Crystal	Case	Functional	Remark	out-of-plane polar off-centering of cations relative to anions in cation plane 2 [angstrom]	out-of-plane polar off-centering of cations relative to anions in cation plane 3 [angstrom]	out-of-plane polar off-centering of cations relative to anions in cation plane 4 [angstrom]	out-of-plane polar off-centering of cations relative to anions in cation plane 5 [angstrom]	out-of-plane polar off-centering of cations relative to anions in cation plane 6 [angstrom]	out-of-plane polar off-centering of cations relative to anions in cation plane 7 [angstrom]
ferroelectric Pca2_1 Hf0.5Zr0.5O2(001) film sandwiched between Mo(110) electrodes under short-circuit conditions	8 cation planes thick, ordered alloy, bcc Mo strained to fit the film, abrupt single-domain model, polarization counted from cubic fluorite, with 1/2 F added for each outermost cation at its top interface, polarized toward the top interface, planes counted from the interface that the polarization points away from	r²SCAN+rVV10	not checked against measurements	0.28	0.30	0.30	0.30	0.31	0.30